When the aqueous oxidation of the Si-Si bond of SiH3-SiH3 (a cluster model of silicon) by H2O2 with NH3 (3 further explicit waters, etchant at 1 mol/L, its parts already together, multistep oxidation) is calculated with r²SCAN-D4/SMD//B3LYP-D4 (remark: this method missed its lab check), the Gibbs energy of the reactant complex relative to the separated reactants (25 °C) is 31.1 kJ/mol, the Gibbs energy of the first transition state relative to the separated reactants (Si-O forms, 25 °C) is 54.3 kJ/mol, the Gibbs energy of the intermediate relative to the separated reactants (adduct, 25 °C) is 48.1 kJ/mol, the Gibbs energy of the second transition state relative to the separated reactants (Si-O forms, Si-Si breaks and O-O breaks, 25 °C) is 49.0 kJ/mol and the Gibbs energy of the product complex relative to the separated reactants (25 °C) is -473.4 kJ/mol. When an isolated pair of neutral Si and Pd atoms (lowest electronic state found, spin-unrestricted) is calculated with scalar-relativistic r²SCAN, the expectation value of S² (0.5 Å apart) is 2.01, the expectation value of S² (0.6 Å apart) is 0.00, the expectation value of S² (0.7 Å apart) is 2.01, the expectation value of S² (0.8 Å apart) is 2.03, the expectation value of S² (0.9 Å apart) is 2.14 and the expectation value of S² (1 Å apart) is 2.02. We ran PBEsol on ZrO2 in the monoclinic P21/c phase (stress-free) and found that its shortest edge of the pseudocubic cell is 5.128 Å, its middle edge of the pseudocubic cell is 5.210 Å and its longest edge of the pseudocubic cell is 5.296 Å. We ran HSE06 on r²SCAN geometries on an In atom (with a share of the trapped electrons; neighbours O at 2.08, 2.30, 2.40 and 2.42 Å; nearest metal Zn at 2.78 Å; 4.0 Å from the defect) at interstitial H (charge -1; as a hydroxyl; nearest metals Ga at 2.4 Å, Zn at 2.5 Å, Ga at 2.6 Å, Zn at 2.6 Å and Zn at 3.0 Å) in low-density amorphous InGaZnO4 (5.24 g/cm³) (remark: such values missed their lab check, which had only other elements; a learned potential made the glass; metals trap two of the electrons, and in HSE06 such forms are almost never as stable as charge +1; includes a lasting rearrangement of the glass) and found that its quadrupole coupling C_Q of ¹¹⁵In is -481 MHz and its field-gradient asymmetry η is 0.47. We ran RPBE//rev-vdW-DF2 on the H-transfer step from adsorbed CH2CH to the Ni(111) surface, CH2CH* → C2H2* + H* (remark: not checked against measurements) and found that its reaction energy (each species adsorbed separately) is -0.53 eV. We ran r²SCAN+rVV10//rev-vdW-DF2 on HCl on the Mo/Si-terminated (110) surface of tetragonal MoSi2 (remark: the same calculation in rev-vdW-DF2 missed its lab check; some starts fell apart, so it may be short-lived) and found that its adsorption energy (negative if bound) is -0.55 eV. When an ordered monolayer of the thiol C4H10S (R-SH → RS* + H*, R = butyl, H* on a surface anion) on bare wurtzite ZnO(10-10) (4.47 molecules per nm², 3 per cell) is calculated with rev-vdW-DF2, the number of gauche bonds in the tails is 0 per cell, the mean number of bonds to the surface is 1.33 per molecule and the mean bond length from the molecule's S to the surface's Zn is 2.32 Å. When the aqueous cleavage of the Si-O bond of SiF3-OB(OH)3⁻ (a cluster model of borosilicate glass) by water (helped by H3PO4) (3 further explicit waters, etchant at 1 mol/L, associative path) is calculated with PBE0-D3(BJ)/SMD//B3LYP-D4 (remark: this method missed its lab check), the Gibbs energy barrier at 25 °C (largest rise from the reactants or any minimum reached first) is 31.4 kJ/mol and the log10 of the Eyring rate per bond in s⁻¹ (25 °C, 1 mol/L of etchant) is 7.3. We ran HSE06 on a Ga_In center in indium arsenide (neutral) and found that its distance from Ga to As (the 4 nearest As) is 2.51 Å and its stretching force constant between Ga and As (the 4 nearest As) is 4.5 eV/Å². We ran r²SCAN with spin–orbit coupling + Boltzmann transport with a constant mean free path on bcc tantalum (r2SCAN structure) (remark: the same calculation in r2SCAN missed its lab check) and found that its ordinary weak-field Hall coefficient at 295 K (negative if electron-like) is 0.941 ×10⁻¹⁰ m³/C. When a substrate-free HfO2 film with a thickness of 6 cation layers, cut parallel to the (001) plane of the polar Pca21 crystal (polar axis c, with 4 H2O taken up on each face per 26 Å² cell, faces named by its polarization as cut) is calculated with LDA on r²SCAN+rVV10 geometries (remark: not checked against measurements), the energy of the crystal that it was cut from relative to the bulk monoclinic (P21/c) phase is 48.6 meV per cation. We ran harmonic transition-state theory on rev-vdW-DF2 on the reaction Ta(NH3)F5* → Ta(NH2)(HF)F4* on N-terminated ε-TaN(10-11) (remark: this method missed its lab check on barriers; the barrier may be far too high, as the path may not begin at the reactant's lowest pose; only an estimate, as no saddle converged) and found that its log10 of the forward rate constant in s⁻¹ (200 °C) is -12.5, its log10 of the forward rate constant in s⁻¹ (300 °C) is -8.0, its log10 of the forward rate constant in s⁻¹ (400 °C) is -4.8 and its log10 of the backward rate constant in s⁻¹ (300 °C) is 1.3. When Bi(NMe2)3 adsorbed on hydroxylated α-Al2O3(0001), with 15.3 bridging OH per nm² (coverage 0.73 per nm², intact) is calculated with HSE06-D3//r²SCAN+rVV10 (remark: not checked against measurements), the adsorption energy (negative if bound) is -1.42 eV. When atomic Al adsorbed on Al/Ni-terminated NiAl(110) precovered with 3.2 I per nm² (0.94 nm² cell) is calculated with r²SCAN+rVV10//rev-vdW-DF2 (remark: the same calculation in rev-vdW-DF2 missed its lab check on clean surfaces), the formation energy (against Al(s)) is 0.21 eV and the change in adsorption energy from the clean surface (positive if weaker) is -0.06 eV. When the reaction (Cp)* → CHCHCHCHCH* on N/Ti-terminated TiN(100) is calculated with harmonic transition-state theory on RPBE//rev-vdW-DF2, the log10 of the forward rate constant in s⁻¹ (200 °C) is -14.6, the log10 of the forward rate constant in s⁻¹ (300 °C) is -9.9, the log10 of the forward rate constant in s⁻¹ (400 °C) is -6.6 and the log10 of the backward rate constant in s⁻¹ (300 °C) is 7.9. We ran ωB97X-D3(BJ) on gaseous Mo(NH2)2Cl4 and found that its dipole moment is 0.02 D. When Si2Cl6 adsorbed on Mo(110), with half a layer of O in threefold hollows (2×1) (coverage 0.89 per nm², intact) is calculated with r²SCAN+rVV10 (remark: at best metastable, as a reacted form is lower in r2SCAN+rVV10), the shortest nonbonded distance from adsorbate Cl to surface Mo is 3.47 Å, the largest change in Si-Si bond length on adsorption is 0.041 Å and the largest change in Si-Cl bond length on adsorption is 0.009 Å. We ran vdW-DF2 on pyridine adsorbed on W(110), with half a layer of O in threefold hollows (2×1) (coverage 0.88 per nm², intact) and found that its shortest bond from adsorbate N to surface W is 2.42 Å. When the H-transfer step from adsorbed CH3N(CH)CHCN(CH2)CH3 to the Co(0001) surface, CH3N(CH)CHCN(CH2)CH3* → CH3N(C)CHCN(CH2)CH3* + H* is calculated with harmonic transition-state theory on rev-vdW-DF2 (remark: this method missed its lab check on barriers), the log10 of the forward rate constant in s⁻¹ (200 °C) is 8.3, the log10 of the forward rate constant in s⁻¹ (300 °C) is 9.2, the log10 of the forward rate constant in s⁻¹ (400 °C) is 9.8 and the log10 of the backward rate constant in s⁻¹ (300 °C, per site at unit coverages) is 5.3. When gaseous SiF(NMe2)2 (name: bis(dimethylamido)fluorosilicon) is calculated with ωB97M-V//ωB97X-D3(BJ), the share of the orbital emptied by vertical ionization that lies outside the free atoms' occupied shells is 5 % and the root-mean-square radius of the orbital emptied by vertical ionization is 1.8 Å. We ran rev-vdW-DF2//r²SCAN+rVV10 on (dimethylamino)trimethylsilane adsorbed on bare Cu(100) (1.01 nm² cell) (remark: this method missed its lab check on desorption) and found that its molecular adsorption energy (negative if bound) is -0.77 eV. When the reaction SiCl2N(C(CH3)(NCH3))(CH3)* → SiClN(C(CH3)(NCH3))(CH3)* + Cl* on Si-terminated CoSi2(111) is calculated with RPBE//rev-vdW-DF2 (remark: not checked against measurements), the reaction energy (each species adsorbed separately) is 0.09 eV. We ran r2SCAN on Si dangling bond (two Si and one O back bonds) near the interface of Hf0.5Zr0.5O2 on Si(001) with a SiO2 interlayer (0.6 Å into the Si from interface 1, the upper (001) face of Si against SiO2) (remark: one site in one model; one charge is only metastable; the same calculation in HSE06 failed its lab check) and found that its transition level above valence band of Si (0/-1) is 1.07 eV. When polar orthorhombic (Pca21) ZrO2 with Ba on 3.12% of the cation sites and Ta on 6.25% of the cation sites (stress-free, one quasi-random Zr29Ta2BaO64 cell) is calculated with r2SCAN, the mean static permittivity (at fixed strain) is 27.7, the static permittivity along the long axis a (at fixed strain) is 23.4, the static permittivity along b (at fixed strain) is 30.8 and the static permittivity along the polar axis c (at fixed strain) is 29.0.